Within r²SCAN, a (20-23) grain boundary in Ru with C in hole 2 and S for its tight atom is found to have a segregation energy per defect of -1.14 eV, an excess volume per unit grain boundary area of 0.757 angstrom and a specific resistance AR of 0.9493 fΩ m².
Within r2SCAN (relaxing), the Ru (10$\bar{1}$5) grain boundary with C at interstitial site 2 is found to have a segregation energy per defect of -1.30 eV, an excess volume per unit grain boundary area of 0.290 angstrom and a specific resistance AR of 0.724 fΩ m².
Within PET-MAD (a learned potential), the C-doped Cu Σ9(221) grain boundary (interstitial site 1 + open substitutional site) is found to have a segregation energy per defect of -1.21 eV, a γ$_{GB}$ of -1.15 J/m2 and an excess volume per unit grain boundary area of 0.940 angstrom.
a (10$\bar{1}$5) grain boundary in Ru with a vacancy at the tight site was studied in PET-MAD (a learned potential), where its segregation energy per defect equals -1.10 eV, its γ$_{GB}$ equals 2.20 J/m2 and its excess volume per unit grain boundary area equals 0.318 angstrom.